First-principles data

Within phonons at Γ and the response to a field (r²SCAN+rVV10), tetragonal AgGa5Te8 [P-42m] (temperature: 600, bands: hse06, carriers: electrons, doping: 19) is found to have a static relative permittivity supplied to AMSET of 12.6 and an effective polar-optical-phonon (POP) energy of 21 meV. orthorhombic K2CuAs [Cmcm] was studied in HSEsol, where its average volume per atom equals 27 Å³ per atom. Measurements on GaTe (monoclinic, C2/m) find a density of 5.44 g/cm³. Within vdW-DF3-opt2, GaTe [R3m] is found to have a volumetric mass density of 5.37 g/cm³ and a ΔE vs. competing phases of 7 meV per atom. Within HSE06 with spin-orbit coupling where it matters, at 300 K, tetragonal ZnBeTe2 [P-4m2] is found to have a valence-band DOS effective mass md* from HSE06 of 0.35 m0.